First-principles data

Task: estimate the Boltzmann equation in PET-OMat, on a structure that the potential relaxed and DFT didn't result for GeHfIr<sub>2</sub>Li<sub>2</sub>SiTi (space group No. 160) (temperature: 300).
Answer: mean lattice thermal conductivity at 300 K by the Boltzmann equation in a learned potential 8.84 W/(m K), lattice thermal conductivity in its best direction at 300 K by the Boltzmann equation in a learned potential 9.51 W/(m K), lattice thermal conductivity in its worst direction at 300 K by the Boltzmann equation in a learned potential 7.50 W/(m K), ratio of the best direction's lattice thermal conductivity to the worst's at 300 K by the Boltzmann equation in a learned potential 1.27, mean lattice thermal conductivity with one isotope of each element at 300 K by the Boltzmann equation in a learned potential 8.95 W/(m K) and mean width of the phonons, as a share of their frequency, at 300 K by the Boltzmann equation in a learned potential 0.75 %

Q: What does Boltzmann equation in PET-MAD, on a structure that the potential relaxed and DFT didn't give for CaHf4TiCo4NiSb6 (space group P3m1) (temperature: 300)?
A: The mean lattice thermal conductivity at 300 K by the Boltzmann equation in a learned potential is 5.54 W/(m K), the lattice thermal conductivity in its best direction at 300 K by the Boltzmann equation in a learned potential is 7.01 W/(m K), the lattice thermal conductivity in its worst direction at 300 K by the Boltzmann equation in a learned potential is 2.60 W/(m K), the ratio of the best direction's lattice thermal conductivity to the worst's at 300 K by the Boltzmann equation in a learned potential is 2.69, the mean lattice thermal conductivity with one isotope of each element at 300 K by the Boltzmann equation in a learned potential is 5.59 W/(m K) and the mean width of the phonons, as a share of their frequency, at 300 K by the Boltzmann equation in a learned potential is 0.65 %.

Task: estimate the Boltzmann equation in PET-MAD, on a structure that the potential relaxed and DFT didn't result for magnesium metavanadate (space group No. 12) (temperature: 300).
Answer: mean lattice thermal conductivity at 300 K by the Boltzmann equation in a learned potential 4.49 W/(m K), lattice thermal conductivity in its best direction at 300 K by the Boltzmann equation in a learned potential 6.10 W/(m K), lattice thermal conductivity in its worst direction at 300 K by the Boltzmann equation in a learned potential 3.12 W/(m K), ratio of the best direction's lattice thermal conductivity to the worst's at 300 K by the Boltzmann equation in a learned potential 1.96, mean lattice thermal conductivity with one isotope of each element at 300 K by the Boltzmann equation in a learned potential 4.50 W/(m K) and mean width of the phonons, as a share of their frequency, at 300 K by the Boltzmann equation in a learned potential 3.83 %

Q: What does Boltzmann equation in PET-MAD, on a structure that the potential relaxed and DFT didn't give for Mg<sub>2</sub>Sb<sub>6</sub>Zn (space group No. 98) (temperature: 300)?
A: The mean lattice thermal conductivity at 300 K by the Boltzmann equation in a learned potential is 1.88 W/(m K), the lattice thermal conductivity in its best direction at 300 K by the Boltzmann equation in a learned potential is 2.21 W/(m K), the lattice thermal conductivity in its worst direction at 300 K by the Boltzmann equation in a learned potential is 1.72 W/(m K), the ratio of the best direction's lattice thermal conductivity to the worst's at 300 K by the Boltzmann equation in a learned potential is 1.29, the mean lattice thermal conductivity with one isotope of each element at 300 K by the Boltzmann equation in a learned potential is 1.90 W/(m K) and the mean width of the phonons, as a share of their frequency, at 300 K by the Boltzmann equation in a learned potential is 1.89 %.